DFT results

At the DFT-r2SCAN level, Ga substituting for Cd in MgCdSi2P4 (space group I-4) (1 in 4) shows a substitutional energy of 0.7 eV.

At the OFR2 level, a Ta_Ti center in AlPtCoTi (space group I-4m2) (on 1 of 8 sublattice sites) (remark: doubtful: it includes the strain energy of another functional's geometry) shows a substitutional energy of 1.2 eV.

At the N12 level, a Si_Ge center in HfGe (space group Fm-3m) (on 1 of 16 sublattice sites) shows a substitutional energy of -0.2 eV.

At the DFT-r2SCAN level, Ga substituting for Mn (11-fold site) in Mn2Ge (space group P63/mmc) (1 in 24) shows a substitutional energy of 1.1 eV.

At the DFT-HSE06 level, a Cr_Ta center in theta-tantalum(III) nitride (on 1 of 18 sublattice sites) (remark: doubtful: the cell isn't fully relaxed) shows a substitutional energy of 3.3 eV.

At the DFT-PBEsol level, Fe substituting for Co in Co2NiAgAl4 (space group C2/m) (1 in 8) shows a substitutional energy of 0.3 eV.

According to DFT-HSE06, a Cr_Pb center in scrutinyite (plumbic oxide) (on 1 of 8 sublattice sites) (remark: doubtful: it includes the strain energy of another functional's geometry) has a substitutional energy of -0.9 eV.

At the DFT-HSE06 level, an In_Ir center in pyrochlore iridate Y2Ir2O7 (on 1 of 8 sublattice sites) shows a substitutional energy of -1.6 eV.

According to DFT-r2SCAN, a Rh_Mo center in monoclinic zinc molybdenum oxide (on 1 of 4 sublattice sites) (remark: doubtful: two programs disagree under PBEsol) has a substitutional energy of 7.1 eV.

According to optPBE-vdW, a Sb_As center in chalcopyrite cadmium germanium diarsenide (on 1 of 16 sublattice sites) (remark: doubtful: it includes the strain energy of another functional's geometry) has a substitutional energy of 0.3 eV.

At the DFT-HSE06 level, a Ga_Hg center (site 1 of 3) in Hg5BeTe6 (space group Cm) (on 1 of 15 sublattice sites) shows a substitutional energy of 0.5 eV.

At the DFT-PBEsol level, Sn substituting for Ge in orthorhombic ZnGeN2 (space group Pna21) (1 in 8) shows a substitutional energy of 1.2 eV.

At the PBEsol+SOC level, a Ce_Ba center in MoBaO3 (space group R-3m) (on 1 of 7 sublattice sites) (remark: doubtful: it includes the strain energy of another functional's geometry) shows a substitutional energy of 0.8 eV.

At the PET-OMat-S (machine-learned potential) level, a Cd_Hf center in dihafnium sulfide (Hf2S) (space group P63/mmc) (on 1 of 16 sublattice sites) shows a substitutional energy of 1.5 eV.

According to r2SCAN+D3(BJ), a Zn_Al center in AlLuB2O6 (space group R-3) (on 1 of 4 sublattice sites) (remark: doubtful: it includes the strain energy of another functional's geometry) has a substitutional energy of 6.6 eV.

According to DFT-r2SCAN, a Zn_Ga center (site 1 of 3) in Al4Ga3N7 (space group Cm) (on 1 of 6 sublattice sites) has a substitutional energy of 2.7 eV.

At the vdW-DF-cx level, a P_S center in BiAgSBr2 (space group Cmcm) (on 1 of 6 sublattice sites) (remark: doubtful: it includes the strain energy of another functional's geometry) shows a substitutional energy of 1.5 eV.

According to r2SCAN+D3(BJ), a Rh_Ta center (site 1 of 2) in 6R-tantalum(IV) selenide (on 1 of 8 sublattice sites) has a substitutional energy of 1.0 eV.

At the DFT-HSE06 level, a Sn_Bi center in indium monobismuthide (InBi) (space group P4/nmm) (on 1 of 16 sublattice sites) shows a substitutional energy of 0.4 eV.

At the WC level, a Sn_V center in TaWVC3 (space group P3m1) (on 1 of 4 sublattice sites) (remark: doubtful: it includes the strain energy of another functional's geometry) shows a substitutional energy of 5.7 eV.

At the DFT (LDA) level, a Ta_Ga center (2-fold site) in iron trigallide (FeGa3) (space group P42/mnm) (on 1 of 24 sublattice sites) (remark: doubtful: it includes the strain energy of another functional's geometry) shows a substitutional energy of 1.6 eV.

At the DFT-PBEsol level, N substituting for O (site 2 of 3) in TeO2 (space group Ima2) (1 in 32) shows a substitutional energy of 4.2 eV.

At the optB88-vdW level, a Si_Sb center (site 1 of 3) in AuNi3Sr2Sb4 (space group C222) (on 1 of 12 sublattice sites) (remark: doubtful: it includes the strain energy of another functional's geometry) shows a substitutional energy of 0.0 eV.

According to BEEF-vdW, Y substituting for Sr in Ba5Sr4Ca4 (space group P-1) (1 in 8) has a substitutional energy of 0.7 eV.